First-principles data

r²SCAN+rVV10 run on t-ZrO2:Al (P42/nmc) with 12.5% Al on the cation sublattice and 3.12% charge-compensating V_O on the O sublattice, εxx = εyy = +2% referred to the polar phase's (111) plane, this phase's own lowest-energy orientation, one SQS realization, Zr28Al4O62 (remark: the tetragonal cell is distorted, and is tetragonal only on average) finished: V/N_cation = 33.87 Å^3, in-plane film stress, averaged over the two in-plane directions (tensile > 0) = 5.4 GPa
r²SCAN+rVV10 run on polar orthorhombic (Pca21) Hf0.5Zr0.5O2 with Y on 6.25% of the cation sites and Ta on 6.25% of the cation sites, (001) film at +2% biaxial strain, one quasi-random Hf14Zr14Y2Ta2O64 cell, lowest unconstrained path found for polarization reversal in 32 formula units finished: transition-state cell volume normalised by the number of cation sites = 34.89 Å^3, calculated VBM–CBM gap (at the transition state) = 4.28 eV
r²SCAN+rVV10 run on wurtzite AlN with 8.33% Sr and 8.33% Zr on the cation sublattice, no applied stress, one quasirandom Al40Sr4Zr4N48 supercell, lowest-energy route found for polarity inversion of 48 f.u., path unconstrained finished: transition-state cell volume normalised by the number of cation sites = 23.16 Å^3, lattice parameter ratio c/a of the transition-state structure = 1.579, calculated VBM–CBM gap (at the transition state) = 2.33 eV
r²SCAN+rVV10 run on Gd-substituted polar orthorhombic HfO2 with Gd on 6.25% of cation sites and 1.56% of the O sites vacant to compensate it, (111) epitaxial film, biaxial strain of +3%, alloy modelled by one Hf30Gd2O63 SQS, spatially uniform switching by oxygen transit through the metal planes, via Pbcm (remark: 4f levels left out) finished: transition-state cell volume normalised by the number of cation sites = 34.13 Å^3, calculated VBM–CBM gap (at the transition state) = 3.96 eV
r²SCAN+rVV10 run on rock salt-type ZnS:Ca (33.3% of cations), zero stress, one Zn32Ca16S48 special quasirandom structure (SQS) finished: V/N_cation = 38.24 Å^3
r²SCAN+rVV10 run on ZrO2:Ti (Pca2₁, Ti on 12.5% of cation sites), εxx = εyy = -2% referred to the polar phase's (001) plane, this phase's own lowest-energy orientation, one SQS realization, Zr28Ti4O64 finished: V/N_cation = 33.44 Å^3, in-plane film stress, averaged over the two in-plane directions (tensile > 0) = 0.2 GPa
r²SCAN+rVV10 run on wurtzite AlN with 25% Mg and 12.5% V on the cation sublattice, no applied stress, one quasirandom Al30Mg12V6N48 supercell, lowest-energy route found for polarity inversion of 48 f.u., path unconstrained finished: transition-state cell volume normalised by the number of cation sites = 22.33 Å^3, lattice parameter ratio c/a of the transition-state structure = 1.587, calculated VBM–CBM gap (at the transition state) = 0.73 eV
r²SCAN+rVV10 run on wurtzite GaN with 16.7% Ca and 16.7% Sn on the cation sublattice, no applied stress, one quasirandom Ga32Ca8Sn8N48 supercell, lowest-energy route found for polarity inversion of 48 f.u., path unconstrained finished: transition-state cell volume normalised by the number of cation sites = 26.03 Å^3, lattice parameter ratio c/a of the transition-state structure = 1.609, calculated VBM–CBM gap (at the transition state) = 0.90 eV
r²SCAN+rVV10 run on Be-substituted polar orthorhombic ZrO2 with Be on 3.12% of cation sites and 1.56% of the O sites vacant to compensate it, uniform switching with polar-spacer interchange, (111) film, ε_biax = +2%, one quasirandom Zr31BeO63 cell finished: transition-state cell volume normalised by the number of cation sites = 34.54 Å^3, calculated VBM–CBM gap (at the transition state) = 4.30 eV
r²SCAN+rVV10 run on O-deficient orthorhombic Pca2_1 ZrO2 with uncompensated vacancies on 3.12% of the O sites, lattice-matched to the (111) plane of the polar phase at -2% biaxial strain, in its own lowest-energy orientation, Zr32O62 supercell finished: V/N_cation = 32.93 Å^3, in-plane film stress, averaged over the two in-plane directions (tensile > 0) = -8.4 GPa
r²SCAN+rVV10 run on Sc,H-codoped polar orthorhombic HfO2 (Pca2₁) with Sc on 3.12% of cation sites and H on 1.56% of anion sites, no applied stress, one quasirandom Hf31ScO63H supercell, lowest-energy route found for polarity inversion of 32 f.u., path unconstrained finished: transition-state cell volume normalised by the number of cation sites = 32.82 Å^3, calculated VBM–CBM gap (at the transition state) = 4.84 eV
r²SCAN+rVV10 run on layered hexagonal phase of Al0.67Sc0.33N with an yttrium cation fraction of 16.7%, constrained to stay flat, epitaxially strained to the (0001) plane of the wurtzite phase at 0% biaxial strain, single Al24Sc16Y8N48 SQS finished: V/N_cation = 23.28 Å^3, c/a ratio = 1.363, in-plane film stress, averaged over the two in-plane directions (tensile > 0) = -16.1 GPa
r²SCAN+rVV10 run on lithium and tantalum co-doped AlN, rocksalt phase, at 16.7% and 16.7% of the cation sites, respectively, zero stress, one Al32Li8Ta8N48 special quasirandom structure (SQS) finished: V/N_cation = 17.70 Å^3
r²SCAN+rVV10 run on rock salt Al0.67Sc0.33N with Ca on 8.33% of the cation sites and Hf on 8.33% of the cation sites, stress-free, one quasi-random Al24Sc16Hf4Ca4N48 cell finished: V/N_cation = 20.40 Å^3
r²SCAN+rVV10 run on wurtzite AlN with 16.7% Zn and 16.7% Hf on the cation sublattice, (0001) film biaxially strained by +3%, one Al32Zn8Hf8N48 SQS, P reversal in 48 f.u., lowest path found, path unconstrained finished: transition-state cell volume normalised by the number of cation sites = 23.18 Å^3, lattice parameter ratio c/a of the transition-state structure = 1.476, calculated VBM–CBM gap (at the transition state) = 2.04 eV
r²SCAN+rVV10 run on wurtzite-type ZnO with calcium substituted on 25% of the cation sites, (0001) film biaxially strained by -3%, one Zn36Ca12O48 SQS, P reversal in 48 f.u., lowest path found, path unconstrained finished: transition-state cell volume normalised by the number of cation sites = 25.50 Å^3, lattice parameter ratio c/a of the transition-state structure = 1.685, calculated VBM–CBM gap (at the transition state) = 1.70 eV